Calculated properties

Q: What does HSE06 + transition-state theory with a kT/h prefactor give for a Ga DB backed by three N atoms near the interface of SiO2 with the polar faces of Al0.25Ga0.75N (0.6 Å into the Al0.25Ga0.75N from interface 1, the metal face, (0001), of Al0.25Ga0.75N against SiO2, total charge 0, reaction: Ga-H + H′2 → Ga-H′ + HH′) (remark: one path at one site in one model; more than one step, with one saddle converged; not checked against measurements)?
A: The log₁₀ of the forward reaction rate (s⁻¹) including zero-point energy at 125 °C is 5.9, the log₁₀ of the forward reaction rate (s⁻¹) including zero-point energy at 400 °C is 9.0, the common logarithm of the zero-point-corrected back-reaction rate in s⁻¹ at 125 °C is 5.9 and the common logarithm of the zero-point-corrected back-reaction rate in s⁻¹ at 400 °C is 9.0.

Task: estimate the rev-vdW-DF2 result for an ordered monolayer of the alcohol C4H10O (R-OH → RO* + ½ H2, R = butyl) on bare (111)-oriented rhodium surface (remark: not checked against measurements; a small difference, which magnifies errors).
Answer: differential reaction energy per molecule from 4.02 to 4.60 molecules/nm² (negative = favorable) 0.1 eV and differential reaction energy per molecule from 4.60 to 5.36 molecules/nm² (negative = favorable) -0.2 eV

Q: What does PBE0-D3(BJ)//ωB97X-D3(BJ) give for the gas-phase dissociative electron attachment e⁻ + V(NtBu)F3 → VF3 + NtBu⁻ (remark: not checked against measurements)?
A: The thermochemical onset at 0 K is 3.31 eV.

Task: estimate the rev-vdW-DF2 result for the band of the symmetric Si-C stretch of CH3 bonded to Si (mixed with the symmetric Si-O stretch of O bonded to two Si; one mode per cell) at the reacting site before the step O-SiMe3* + AlCl3 → O-AlCl2* + SiMe3Cl (earlier: SiMe3(NMe2) binds at O-H and loses NMe2 as HNMe2) on OH-terminated α-cristobalite SiO2(101) with 4.9 single Si-OH groups per nm² (1.6 nm² surface cell).
Answer: mean length of the bonds involved in the stretch 1.871 Å

Task: estimate the hybrid DFT (HSE06) result for the N_O-Ti_Zr complex in monoclinic ZrO2 (P2_1/c, monoclinic) (charge 0, spin 1/2, on the O site with 3 Zr at a mean 2.09 Å, about C1 symmetry, nucleus: O with 3 Zr at 2.03 to 2.18 Å, 2.82 Å from the atom with the most spin) (remark: this charge is never the stable one; the sign means little, as η is near 1).
Answer: quadrupolar coupling constant χ of oxygen-17 -0.77 MHz and asymmetry parameter of the electric-field-gradient (EFG) tensor 0.96

Q: What does HISS give for an N vacancy with 2 F atoms added near the interface between Si2N2O and Si(001) (Si side of interface 1, d = 0.2 Å) (remark: one site in one model; the defect moves or rebonds away from this site; not checked against measurements)?
A: The binding energy against dissociation into 2 free F atoms (positive = bound), with charge +1 conserved is 10.99 eV, the binding energy relative to 2 atomic F (positive if bound), E_F = 0 at the Si VBM is 11.46 eV and the binding energy relative to 2 free F atoms (positive if bound), Fermi level at mid-gap of Si is 10.99 eV.

Task: estimate the transition-state theory on PBE0-D3(BJ) on r2SCAN+rVV10 geometries result for one H2 molecule in non-crystalline ZnSnO3 (remark: not checked against measurements; a learned potential made the glass; for the intact gas, which may also react with the glass; uncertain by an order of magnitude or more; a real film may be far more permeable; in some cells one of the path's saddles is unconfirmed, so the barrier may be too low, or a lower path may be missing, or the gas reacts beyond the saddle, or the energy may include a settling of the glass).
Answer: lg P at 25 °C (permeability P in mol/(m·s·Pa), dilute permeant, median over 3 cells) -42.8, lg P at 200 °C (permeability P in mol/(m·s·Pa), dilute permeant, median over 3 cells) -32.1 and lg P at 400 °C (permeability P in mol/(m·s·Pa), dilute permeant, median over 3 cells) -26.6

Task: estimate the HSE06-D3(BJ)//r2SCAN+rVV10 result for the ligand transfer F* + Al(CH3)3 → CH3* + AlF(CH3)2, which hands CH3 to a top Al atom (originally bonded to 3 O and 3 F; already with 1 CH3 in place of as many F) on surface-fluorinated α-Al2O3(0001), 15.3 F nm⁻² (1.37 nm² supercell) (remark: not checked against measurements).
Answer: adsorption energy E_ads prior to reaction, with negative values for exothermic adsorption -0.53 eV and energy of the separated products relative to the separated reactants, in the most stable surface configuration found 1.02 eV

Q: What does hybrid DFT (HSE06) give for As on Se's site in MgZnSe2 (P-4m2) (an ordered alloy) (remark: not checked against measurements)?
A: The PL band width W(300 K) for electron capture by the 0 state is 0.42 eV.

Q: What does r2SCAN+rVV10 give for a neutral N atom on Ge's site in Cl-covered Ge(001)-2×1 (1.28 nm² supercell) (remark: this method missed its lab check)?
A: The E_seg(9→1), top layer, negative = favourable is 0.81 eV, the ΔE(9→3) under a dimer row, negative when favorable is -0.51 eV, the E_seg(9→4), site below a dimer row, negative = favourable is -0.36 eV, the segregation energy from layer 9 to layer 6, negative if favorable is -0.04 eV and the E_seg (layer 9 → layer 1), with that site's Cl released as ½ Cl2(g), negative if favorable is 0.20 eV.

Q: What does r2SCAN with semicore states give for a Ga atom (bonded to 5 O at 1.86 to 2.10 Å) in amorphous gallium zinc oxide with an atomic Ga:Zn ratio of 2:1 (non-defective cell, melt-quench realization 3) (remark: such values missed their lab check; a learned potential made the glass)?
A: The ⁷¹Ga quadrupolar coupling constant C_Q is 18.3 MHz.

Task: estimate the HSE06-D3(BJ)//r2SCAN+rVV10 with a CCSD(T) cluster correction result for the etch step (*N)2(*NH)SiF + HF(g) + NH3(g) → (*N)(*NH)SiF2 + *NH + NH3(g) (HF breaking the Si-N back bond (to *N), with NH3 as the proton's relay) on β-Si3N4(0001) with 6.0 F and 6.0 NH per nm² (1.50 nm² cell) (remark: not checked against measurements).
Answer: coadsorption energy E_coads of both reactant molecules (negative = bound) -0.99 eV

Task: estimate the DD-PBE0 on HSE06 geometries result for the Ge_Y-H_i complex in cubic Y2O3 (charge -1, spin 1/2, on the Y site with 6 O at a mean 2.28 Å, about C1 symmetry, nucleus: Ge with 2 O at 1.92 to 1.93 Å, part of the defect and with the most spin) (remark: this charge is never the stable one).
Answer: C_Q(⁷³Ge) 56.9 MHz and atomic spin population (Voronoi partitioning) 0.452 electrons

Task: estimate the DD-r2SCAN result for the Ga_Al-Va_N complex in Al1 N1 (N↑ − N↓ equivalent to 0 μB at q = -1 and 1 μB at q = -2, higher-lying local minimum at q = -1).
Answer: total mass-weighted distortion ΔQ (-1/-2) 2.50 amu^½ Å and maximum atomic displacement between charge states -1 and -2 0.21 Å

Q: What does DFT (r2SCAN) give for a metal with a share of the trapped electrons at an O vacancy (charge 0) in a-In–Ga–Zn–O with cation ratio In:Ga:Zn = 3:2:1 (remark: such values missed their lab check, which had only other elements; a learned potential made the glass; some sites may ionize in a larger cell; some sites aren't minima in HSE06; some sites include a lasting rearrangement of the glass)?
A: The absolute value of C_Q(¹¹⁵In), averaged over 28 In-occupied sites is 216 MHz, the lowest absolute value of C_Q(¹¹⁵In) across 28 sites occupied by indium is 87 MHz, the magnitude of the ¹¹⁵In NQCC C_Q, highest of 28 In-occupied sites is 386 MHz, the ¹¹⁵In NQCC (C_Q) magnitude scatter (1σ, N = 28 In sites) is 79 MHz, the average absolute ¹¹⁵In quadrupole coupling constant C_Q for the 5 sites where In is bonded to 3 O is 303 MHz and the average absolute ¹¹⁵In quadrupole coupling constant C_Q for the 14 sites where In is bonded to 4 O is 203 MHz.

Task: estimate the r2SCAN+rVV10 result for (001)-oriented polar orthorhombic Hf0.5Zr0.5O2 (space group Pca2_1) between short-circuited titanium-terminated TiN(111) electrodes (8 cation planes thick, ordered alloy, rock-salt TiN strained to fit the film, abrupt single-domain model, polarization counted from cubic fluorite, with Ta in place of all the outermost cations and 1/2 O added for each outermost cation at its top interface, polarized away from the top interface, planes counted from the interface that the polarization points away from) (remark: not checked against measurements; the film became distorted at an interface).
Answer: Fermi-level density of states of cation layer 7 0.052 per eV per cation and Fermi-level density of states of cation layer 8 0.33 per eV per cation

Task: estimate the binary-encounter-Bethe (BEB) theory on Hartree-Fock orbitals with an ωB97M-V threshold result for gaseous Hf(NMe2)3(OAc) (name: (acetato)tris(dimethylamido)hafnium) (remark: not checked against measurements).
Answer: total electron-impact ionization cross section at 8 eV 0.0789 Å², total electron-impact ionization cross section at 10 eV 0.727 Å², total electron-impact ionization cross section at 12 eV 1.70 Å², total electron-impact ionization cross section at 15 eV 4.17 Å², total electron-impact ionization cross section at 20 eV 10.9 Å² and total electron-impact ionization cross section at 30 eV 21.6 Å²

Task: estimate the r2SCAN+rVV10 result for the band of the antisymmetric Si-C stretch of CH3 bonded to Ru and Si (one mode per cell) at the reacting site after the step SiHMe3 → SiMe3* + H* on Ru(0001) with no preadsorbed species (1.0 nm² surface cell) (remark: such values missed their lab check in r2SCAN+rVV10; the product may have lower forms).
Answer: harmonic wavenumber 618 cm⁻¹ and harmonic freq. (deuterated, H → D) 580 cm⁻¹

Task: estimate the DFT (r2SCAN) result for Ti-doped Σ13 (510)[001] symmetric tilt grain boundary in fcc Al (one solute per 1.22 nm² of boundary area) (remark: only its sign was checked against measurements; may depend on the cell's size).
Answer: Rice-Wang change in cleavage work per impurity atom (negative when embrittling), impurity at its minimum-energy site on either cleaved surface 0.29 eV and solute-induced change in work of separation, with the solute at its most stable site on either fracture surface 0.04 J/m2

Q: What does DD-PBE0 on HSE06 geometries give for a carbon antisite on the silicon site complexed with vanadium at the silicon position in 4H-SiC (4H polytype, charge 0, spin 1/2, on the quasi-cubic site of Si and the quasi-cubic site of Si, about C1 symmetry, nucleus: V with 4 C at 1.96 to 1.99 Å, part of the defect and with the most spin) (remark: not checked against measurements)?
A: The ⁵¹V quadrupolar coupling constant is 4.61 MHz.

Task: estimate the ωB97X-D3(BJ) result for gaseous Ga(OH)(Me-amd)2 (name: bis(N,N'-dimethylacetamidinato)(hydroxo)gallium).
Answer: stockholder (Hirshfeld) charge on Ga 0.52 e, Hirshfeld partial charge of the OH fragment -0.30 e, least positive Hirshfeld charge on one N,N'-dimethylacetamidinato ligand -0.12 e and most positive Hirshfeld charge on one N,N'-dimethylacetamidinato ligand -0.10 e

Q: What does r2SCAN+rVV10 give for the band of the Ge-B stretch of BH2 bonded to two Ge (the lower in wavenumber of 2 such; one mode per cell) at the reacting site after the step BH3(g) → BH2* + H* (at the two atoms of one dimer (bare Ge and bare Ge)) on bare germanium (001) surface with a 2×1 reconstruction (2.6 nm² surface cell) (remark: other bonds also changed, which the equation doesn't show; the product may have lower forms)?
A: The harmonic wavenumber is 386 cm⁻¹ and the harmonic freq. (deuterated, H → D) is 348 cm⁻¹.

Q: What does r2SCAN on HSE06 geometries give for the Sc_Hf-W_Hf complex in Hf1 O4 Zr1 (Pc, monoclinic) (polar orthorhombic phase, Hf and Zr in alternate (001) planes, charge 0, spin 1/2, about C1 symmetry, nucleus: O with 1 W at 2.06 Å, 2 Zr at 2.17 to 2.30 Å and 1 Hf at 2.28 Å, 2.06 Å from the atom with the most spin)?
A: The quadrupolar coupling constant χ of oxygen-17 is -1.99 MHz and the atomic spin population (Voronoi partitioning) is 0.039 electrons.

Task: estimate the r2SCAN+rVV10//rev-vdW-DF2 result for the reaction C2H5* → C2H4* + H* on Al-terminated Al3Ta(110) precovered with 4.3 C2H5 per nm² (1.4 nm² cell) (remark: the same calculation in rev-vdW-DF2 missed its lab check on clean surfaces' barriers).
Answer: activation energy from the adsorbed reactant 1.13 eV and reverse reaction barrier with respect to separately adsorbed products 0.73 eV

Task: estimate the rev-vdW-DF2 result for Fe_Te in free-standing monolayer 2H-MoTe2 (remark: not checked against measurements).
Answer: E_f(q=0) relative to bcc Fe and solid Te 3.23 eV

Q: What does DD-PBE0 on HSE06 geometries give for Zr on Hf's site next to a vacancy of O in monoclinic HfO2 (P21/c) (charge +1, spin 1/2, on the O site with 3 Hf at a mean 2.08 Å, about C1 symmetry, nucleus: O with 3 Hf at 2.06 to 2.10 Å, 3.62 Å from the atom with the most spin)?
A: The a_iso(¹⁷O) is -10.0 MHz, the ¹⁷O anisotropic HFCC A_aniso (A∥ = A_iso + 2A_aniso) is -2.97 MHz, the quadrupolar coupling constant χ of oxygen-17 is 0.75 MHz and the atomic spin population (Voronoi partitioning) is 0.042 electrons.

Task: estimate the DD-PBE0 on HSE06 geometries result for the O_N-Si_B complex in h-BN (P6_3/mmc, hexagonal) (at the measured lattice, charge +1, spin 1/2, about Cs symmetry, nucleus: B with 2 N at 1.40 to 1.43 Å and 1 O at 1.47 Å, 2.68 Å from the atom with the most spin, mean of 2 alike).
Answer: ¹¹B isotropic HFCC -1.39 MHz, b(¹¹B) (A∥ = a + 2b) 0.83 MHz, boron-11 quadrupole coupling constant (QCC) -3.40 MHz and atomic spin population (Voronoi partitioning) 0.005 electrons

Task: estimate the G0W0@ωB97X-D3(BJ)//ωB97X-D3(BJ) result for gaseous MoCp2Me (name: bis(cyclopentadienyl)(methyl)molybdenum) (remark: not checked against measurements).
Answer: binding energy of occupied level 19 counted down from the HOMO, degenerate levels counted once 20.5 eV, binding energy of occupied level 20 counted down from the HOMO, degenerate levels counted once 22.5 eV and binding energy of occupied level 21 counted down from the HOMO, degenerate levels counted once 26.9 eV

Q: What does r2SCAN + transition-state theory give for interstitial H in amorphous In-W-Zn oxide (In:W:Zn = 3:1:2) (155-atom sample no. 1) (remark: a learned potential made the glass; not checked against measurements)?
A: The proton/deuteron diffusivity ratio (100 °C) is 1.6, the proton/deuteron diffusivity ratio (200 °C) is 1.6, the proton/deuteron diffusivity ratio (300 °C) is 1.6 and the proton/deuteron diffusivity ratio (400 °C) is 1.7.

Q: What does rev-vdW-DF2//r2SCAN+rVV10 give for the ligand transfer F* + Al(CH3)3 → CH3* + AlF(CH3)2, which hands CH3 to a top Zr atom (originally bonded to 6 F; already with 1 CH3 in place of as many F) on β-ZrF4(100) slab (1.54 nm² supercell) (remark: r2SCAN+rVV10 missed its lab check on barriers; a lower path may exist; a more strongly bound state lies off this path; the product has a lower form)?
A: The overall barrier including desorption (largest rise from any state to a later one) is 1.68 eV.

Q: What does HSE06 ΔSCF on r2SCAN geometries give for an O atom (neighbours In at 2.07 Å (which has 5 O), In at 2.13 Å (5 O), In at 2.13 Å (5 O), In at 2.22 Å (5 O)) in amorphous indium zinc oxide with an atomic In:Zn ratio of 5:1 (non-defective cell, melt-quench realization 7) (remark: not checked against measurements; a learned potential made the glass)?
A: The O 1s BE shift vs. mean O BE of the defect-free film is 0.38 eV.

Q: What does r2SCAN+rVV10 give for polar orthorhombic (Pca21) HfO2 with Ca on 6.25% of the cation sites and W on 6.25% of the cation sites (stress-free, one quasi-random Hf28Ca2W2O64 cell, uniform polarization reversal with the polar and spacer layers swapping roles)?
A: The mean anion–cation relative displacement is 0.568 Å and the path-averaged dynamical charge of the anion is -1.96 e.